First-principles data

At the r2SCAN+rVV10 level, Fm-3m Na2S (110) on Pn-3m SiC2N4 (110), lattice match 2 shows a work of separation per unit area of 0.819 J m-2, a d_min (film–substrate) of 2.11 Å and a dipole-induced potential shift at the interface of -0.857 eV.

According to r2SCAN+rVV10, Fm-3m Ag (110) on Pnma Ca3AsN (100) has a d_min (film–substrate) of 2.16 Å and a dipole-induced potential shift at the interface of 2.45 eV.

At the r2SCAN+rVV10 with HSE06 band edges level, Pnnm FeAs2 (001) on an I-42d CuGaS2 (101) substrate shows an Ev(FeAs2) - Ev(CuGaS2) of 0.187 eV and an Ec(FeAs2) - Ec(CuGaS2) of -0.673 eV.

At the r2SCAN level, Ta3Ca on amorphous Al2O3 (remark: a learned potential made the glass; this method failed a lab check: effective work function on HfO₂) shows an effective work function of 3.26 eV.

At the r2SCAN+rVV10 level, P4/nmm SrHCl (001) on P6_3/mmc MoS2 (0001) shows a work of separation per unit area of 0.239 J m-2, a d_min (film–substrate) of 3.43 Å and a dipole-induced potential shift at the interface of -0.0707 eV.

At the r2SCAN+rVV10 level, Fm-3m CdF2(111) on Cmc21 Si2N2O(010) shows a work of separation per unit area of 1.75 J m-2, a d_min (film–substrate) of 1.65 Å and a dipole-induced potential shift at the interface of -1.43 eV.

At the r2SCAN+rVV10 level, P-3m1 SnS2 (0001) on Pm-3m KHgF3 (100) shows a work of separation per unit area of 0.429 J m-2, a d_min (film–substrate) of 2.59 Å and a dipole-induced potential shift at the interface of -0.500 eV.

At the r2SCAN+rVV10 level, Cmcm YSi (111) on R-3m Sr3V2O8 (01-15) shows a d_min (film–substrate) of 2.28 Å and a dipole-induced potential shift at the interface of 0.548 eV.

At the r2SCAN+rVV10 with HSE06 band edges level, I-42d CuAlTe2(110) on Pm-3m BaSnO3(100), fit 3 shows an Ev(CuAlTe2) - Ev(BaSnO3) of 2.72 eV and an Ec(CuAlTe2) - Ec(BaSnO3) of 2.25 eV.

At the r2SCAN level, a film of IrLu on a-Al2O3 (remark: a learned potential made the glass; this method failed a lab check: effective work function on HfO₂) shows an effective work function of 3.71 eV.

According to r2SCAN+rVV10, P-6m2 NbN(10-11) on R-3m LaCuO2(01-12) (remark: this method failed a lab check: work of separation) has a work of separation per unit area of 2.01 J m-2.

At the r2SCAN+rVV10 level, P2_1 Te2O5 (001) on P-3m1 Mg3Sb2 (10-11) shows a work of separation per unit area of 0.879 J m-2, a d_min (film–substrate) of 1.94 Å and a dipole-induced potential shift at the interface of 1.17 eV.

According to r2SCAN+rVV10, Pmn2_1 Te2SO7 (010) on P6_3/mmc BaAgP (10-10) has a work of separation per unit area of 0.742 J m-2, a d_min (film–substrate) of 2.72 Å and a dipole-induced potential shift at the interface of 0.940 eV.

At the r2SCAN+rVV10 with HSE06 band edges level, Fm-3m Pd (110) on top of I4/m Ga2Te5 (100), lattice match 3 (remark: this method failed a lab check: a barrier's change between two metals on one substrate) shows an n-SBH of 1.04 eV and a p-SBH of 0.456 eV.

At the r2SCAN+rVV10 with HSE06 band edges level, I-4 Cu2ZnSnSe4 (100) on a F-43m ZnSe (100) substrate shows an Ev(Cu2ZnSnSe4) - Ev(ZnSe) of 0.696 eV and an Ec(Cu2ZnSnSe4) - Ec(ZnSe) of -0.882 eV.

At the r2SCAN+rVV10 level, As7In8Sb [F-43m] shows an exothermicity of the reaction with Mg(s) of 0.84 eV per Mg atom and a first-stage gravimetric Mg uptake capacity of 16.3 %.

At the r2SCAN+rVV10 with HSE06 band edges level, Pm-3m PdCu3(110) on R-3m NaInS2(10-14) (remark: this method failed a lab check: a barrier's change between two metals on one substrate) shows an n-SBH of 0.517 eV and a p-SBH of 2.29 eV.

At the r2SCAN+rVV10 level, P6/mmm VB2 (10-11) on P-4m2 AlInAs2 (100) [zincblende (110)] shows a d_min (film–substrate) of 2.09 Å and a dipole-induced potential shift at the interface of 0.384 eV.

At the r2SCAN+rVV10 level, Pm-3m HoMg(110) on I-42d CuAlS2(110) shows a d_min (film–substrate) of 2.69 Å and a dipole-induced potential shift at the interface of -0.589 eV.

At the r2SCAN+rVV10 level, Pm-3m CoGa(110) on F-43m NbFeSb(110), fit 2 (remark: this method failed a lab check: work of separation) shows a work of separation per unit area of 3.30 J m-2.

At the r2SCAN+rVV10 level, P6_3/mmc MoSe2 (0001) on Pnma SrCO3 (001) shows a work of separation per unit area of 0.302 J m-2, a d_min (film–substrate) of 3.09 Å and a dipole-induced potential shift at the interface of 0.293 eV.

At the r2SCAN+rVV10 with HSE06 band edges level, the In (101)/1L PdS2 junction (remark: this method failed a lab check: a barrier's change between two contacts, against spectra) shows an n-SBH of 0.442 eV and a p-SBH of 1.79 eV.

According to HSE06+SOC, an InGaAs (In content 93.75%)/InAlAs (In content 68.75%) heterostructure on InP(001) has an Ec(In0.6875Al0.3125As) - Ec(In0.9375Ga0.0625As) of 0.432 eV, an Ev(In0.9375Ga0.0625As) - Ev(In0.6875Al0.3125As) of 0.225 eV, a calculated bandgap of In0.9375Ga0.0625As of 0.346 eV and a calculated bandgap of In0.6875Al0.3125As of 1.00 eV.

At the r2SCAN+rVV10 with HSE06 band edges level, Pm-3m PrHg (111) on top of R-3m Cs2O (0001) (remark: this method failed a lab check: a barrier's change between two metals on one substrate; 4f levels left out) shows an n-SBH of 1.71 eV and a p-SBH of 0.559 eV.

According to r2SCAN+rVV10, Pnma SrNbO3(100) on Pm-3m UO3(110), fit 2 (remark: this method failed a lab check: work of separation) has a work of separation per unit area of 2.93 J m-2.

According to r2SCAN+rVV10, I4/mmm MoSi2 (101) on I4/mmm Pr2O2Te (101) (remark: this method failed a lab check: work of separation) has a work of separation per unit area of 0.675 J m-2.

According to r2SCAN, a film of Hf3Ti on a-HfO2 (remark: a learned potential made the glass) has a work function Φ of the detached electrode of 3.53 eV and a work per unit area to separate the interface without relaxation of 4.14 J m-2.

According to r2SCAN+rVV10, I41/amd Sn(101) on P-62m Pd2Si(0001), fit 3 has a work of separation per unit area of 2.02 J m-2, a d_min (film–substrate) of 2.68 Å and a ΔΦ (Sn relative to Pd2Si) of -0.247 eV.

According to r2SCAN with HSE06 band edges, a film of Au3Zr on a-ZrO2 (remark: a learned potential made the glass; doubtful) has a p-SBH of 3.90 eV.

At the r2SCAN+rVV10 level, P-6m2 LiPd (10-10) on R-3m B (11-20) (remark: this method failed a lab check: work of separation) shows a work of separation per unit area of 3.13 J m-2.

According to r2SCAN, Cu2S2Sr [I4_1/amd] has a misfit strain for the best symmetry-preserving match to Si(001) of 10.4 %, a minimum coincidence cell area A_min on Si(001) (misfit ≤ 2%) of 74 Å², a lattice mismatch strain with Si(001) for the best simple match that retains symmetry of 10.4 % and a misfit strain for the best simple lattice match to Si(001) of 10.4 %.

At the r2SCAN+rVV10 with HSE06 band edges level, I-42d CuInSe2 (110) on a P-4m2 HgCdTe2 (100) [zincblende (110)] substrate shows an Ev(CuInSe2) - Ev(HgCdTe2) of 0.0148 eV and an Ec(CuInSe2) - Ec(HgCdTe2) of 0.324 eV.